revPBE+D3 predicts that ordered BeCd0.5Zn0.5Te1.5Se0.5 [No. 8] has a conduction-band effective mass of 0.19 m_0.

vdW-DF-C09 gives a sheet of alpha-PtO2 [P-3m1] (4 layers) a conduction-band effective mass of 0.85 m_0.

vdW-DF-cx gives ordered Ga0.5Al1.5BN3 [No. 8] a conduction-band effective mass of 0.40 m_0.

PBEsol gives Lu4O3S3 [Pm] a conduction-band effective mass of 0.71 m_0.

PBE+D3(BJ) gives BaSrCa4F12 [C2/m] a conduction-band effective mass of 0.54 m_0.

PBEsol gives La3LuO14Zr4 [No. 166] a conduction-band effective mass of 0.72 m_0.

GLLB-SC predicts that Cd3HgMgSe5 [Cm] has a conduction-band effective mass of 0.10 m_0.

PBE gives Al2InO6Y [No. 155] a conduction-band effective mass of 0.34 m_0.

PBE gives ordered Sc0.6In0.4N [No. 139] (remark: doubtful: the gap is so narrow that the bands may be inverted) a conduction-band effective mass of 0.25 m_0.

LDA predicts that aluminium niobate (AlNbO4) [No. 36] has a conduction-band effective mass of 2.40 m_0.

PBEsol gives Sr3ZrHf2O9 [Cmmm] a conduction-band effective mass of 0.48 m_0.

PBE predicts that ordered RbCd0.5Hg0.5F3 [No. 225] has a conduction-band effective mass of 0.41 m_0.